Calculated properties

An F atom (in F4Mo; bonded to Mo; F-Mo 1.82 Å) of reacted MoF6 (split into F3Mo (on N) and 3 × F (on Si)) on bare (0001) β-Si3N4 (coverage 0.67 per nm²) was studied in PBEsol ΔSCF on r²SCAN+rVV10 geometries (remark: its lab check passed, but had no case like this; the surface is metastable, as it has a lower form; other products may be lower; less sure, as electrons probably drifted into a level that the hole pulls down), where its F 1s core-level binding energy (CLBE, from the surface's pre-adsorption vacuum level, aligned to one measured peak) equals 691.75 eV.
Within DD-PBE0 on HSE06 geometries, a complex of Al on the Ga site and Li on the Ga site (Al_Ga–Li_Ga) in β-gallia (charge -1, spin 1/2, on the Ga site with 4 O at a mean 1.84 Å and the Ga site with 6 O at a mean 2.00 Å, about C1 symmetry, nucleus: O with 2 Ga at 2.01 Å and 1 Li at 2.05 Å, with the most spin) is found to have an isotropic part of the ¹⁷O hyperfine tensor of -48.8 MHz, a ¹⁷O dipolar hyperfine coupling T (A∥ = a_iso + 2T) of -135 MHz, a ¹⁷O nuclear quadrupole coupling e²Qq/h of -14.8 MHz and a N↑ − N↓ in the atom's Voronoi cell of 0.924 electrons.
Within HSE06-D3(BJ)//r²SCAN+rVV10, the reaction O-SiHMe2* + O3 → O-SiHMe(OOOMe)* (oxidant's insertion; following O-H* + SiH2Me2 → O-SiHMe2* + H2; the grafted Si is bonded to one O of the surface) on silanol-terminated SiO2(101) in the α-cristobalite structure, αOH = 4.9 OH/nm² (single silanols only) (1.63 nm² cell) (remark: not checked against measurements; a lower path may exist; a spin crossing wasn't calculated; one determinant describes ozone poorly; other bonds change too) is found to have a transition-state energy relative to the adsorbed state of 1.13 eV, a transition-state energy relative to the separated reactants of 0.86 eV, a reverse reaction barrier of 3.89 eV and an overall activation energy, largest rise from any state to a later one of 1.13 eV.
Within HISS, Fe on the B site (Fe_B) in c-boron nitride (net spin 5 μB at charge 0 and 4 μB at charge -1) (remark: such values missed their lab check) is found to have a 0 K emission peak width (FWHM) for capture of a CBM electron by the 0 charge state of 0.58 eV and an emission FWHM at 0 K for hole capture in charge state -1 of 0.57 eV.